Simulation summary

According to r²SCAN, AgRbTe (#129) (remark: doubtful) has a hole mass (harmonic mean over directions) of 0.443 m_e.
At the r²SCAN level, Zn2CdMg3O6 (#156) shows a hole mass (harmonic mean over directions) of 0.952 m_e.